crystal & case & theory & remark & binding energy offset of the aluminum 2p3/2 photoemission peak from the substrate's own peak [eV] \\
\hline
chlorinated α-Al$_2$O$_3$(0001), with 5.1 terminal Cl and 5.1 bridging OH per nm² & surface Al atom (bonded to 3 O and Cl, and to O of the adsorbate; 1.9 Å below the adsorbate-free surface's top heavy atom; one of 2 alike) beside the adsorbed product of the step O-H* + Ti(OiPr)4 → O-Ti(OiPr)3* + iPrOH, coverage 0.73 per nm² & PBEsol ΔSCF on r2SCAN+rVV10 geometries & its lab check passed, but had no case like this; the product may have lower forms & 0.29 \\